Computed values

binary-encounter-Bethe (BEB) theory on G0W0 levels//ωB97X-D3(BJ) run on gaseous SbHF, name: fluorohydridoantimony (remark: not checked against measurements) finished: electron energy at the peak of the ionization cross section = 70 eV
binary-encounter-Bethe (BEB) theory on G0W0 levels//ωB97X-D3(BJ) run on gaseous SO3, name: sulfur trioxide (remark: not checked against measurements) finished: electron energy at the peak of the ionization cross section = 100 eV
binary-encounter-Bethe (BEB) theory on G0W0 levels//ωB97X-D3(BJ) run on gaseous GeF4(SMe2), name: (dimethyl sulfide)tetrafluorogermanium (remark: not checked against measurements) finished: electron energy at the peak of the ionization cross section = 91 eV
binary-encounter-Bethe (BEB) theory on G0W0 levels//ωB97X-D3(BJ) run on gaseous PH2(NEtMe), name: (ethylmethylamino)phosphine (remark: not checked against measurements) finished: electron energy at the peak of the ionization cross section = 70 eV
binary-encounter-Bethe (BEB) theory on G0W0 levels//ωB97X-D3(BJ) run on gaseous BH3(SMe2), name: (dimethyl sulfide)trihydridoboron (remark: not checked against measurements) finished: electron energy at the peak of the ionization cross section = 68 eV
binary-encounter-Bethe (BEB) theory on G0W0 levels//ωB97X-D3(BJ) run on gaseous GaMe2(SiMe3), name: dimethyl(trimethylsilyl)gallium (remark: not checked against measurements) finished: electron energy at the peak of the ionization cross section = 68 eV
binary-encounter-Bethe (BEB) theory on G0W0 levels//ωB97X-D3(BJ) run on gaseous SnMe3(OPh), name: trimethyl(phenoxo)tin (remark: not checked against measurements) finished: electron energy at the peak of the ionization cross section = 71 eV
binary-encounter-Bethe (BEB) theory on G0W0 levels//ωB97X-D3(BJ) run on gaseous BMe(AsH3), name: (arsine)(methyl)boron (remark: not checked against measurements; a ground state's spin is unsure) finished: electron energy at the peak of the ionization cross section = 60 eV